DFT results

## monoclinic SrHgO₂ in P2/c
r²SCAN results
ρ: 7.09 g/cm³
ΔE vs. competing phases: 24 meV atom⁻¹
cohesive energy per atom: 3.81 eV atom⁻¹